BaSrZn (F-43m, #216) / PET-MAD-S 1.6 (machine-learned potential) (remark: without LO-TO splitting) / highest zone-center phonon frequency: 94 cm⁻¹
AgBSe2 (I-42d, #122) / GGA-PBEsol (remark: without LO-TO splitting) / highest zone-center phonon frequency: 579 cm⁻¹
chalcopyrite BeSiN2, at 2.5 GPa / GGA-PBEsol (remark: without LO-TO splitting) / highest zone-center phonon frequency: 890 cm⁻¹
HfSn2C3 (P3m1, #156) / MACE-MPA-0 (machine-learned potential) (remark: without LO-TO splitting) / highest zone-center phonon frequency: 572 cm⁻¹
L12 Pd3Sn (Pm-3m, #221), +2% biaxial strain in the (110) plane / GGA-PBEsol (remark: without LO-TO splitting) / highest zone-center phonon frequency: 207 cm⁻¹
Ti2ZnN (P63/mmc), +1% biaxial strain in the (0001) plane / GGA-PBEsol (remark: without LO-TO splitting) / highest zone-center phonon frequency: 619 cm⁻¹
VFeBi (P6_3/mmc, #194) / PET-OMat-S (machine-learned potential) (remark: without LO-TO splitting) / highest zone-center phonon frequency: 193 cm⁻¹
ordered Ga0.25Al0.75Sb0.75As0.25 (Pm, #6) / GGA-PBEsol (remark: without LO-TO splitting) / highest zone-center phonon frequency: 345 cm⁻¹